Calculated properties

Task: estimate the PET-OMat-S+D3(BJ) (machine-learned potential) result for NS2 [No. 2] (at p = 4.5 GPa).
Answer: bulk modulus B 58 GPa

Q: What does MACE-MPA-0 (machine-learned potential) give for ScPt5As [No. 123]?
A: The bulk modulus B is 192 GPa.

Task: estimate the SevenNet-0 (machine-learned potential) result for CrOs3Al2 [No. 65].
Answer: bulk modulus B 219 GPa

Task: estimate the PET-OMat-S (machine-learned potential) result for Hf3TiFe8 [No. 160].
Answer: bulk modulus B 114 GPa

Task: estimate the DFT (r2SCAN) result for TiW4 [No. 87].
Answer: bulk modulus B 267 GPa

Q: What does DFT (r2SCAN) give for BaCaSbBr [No. 166]?
A: The bulk modulus B is 30 GPa.

Q: What does MACE-MPA-0 (machine-learned potential) give for Hf4Fe3Co [No. 123]?
A: The bulk modulus B is 144 GPa.

Q: What does PET-OMat-S (machine-learned potential) give for UPt4Au [F-43m]?
A: The bulk modulus B is 194 GPa.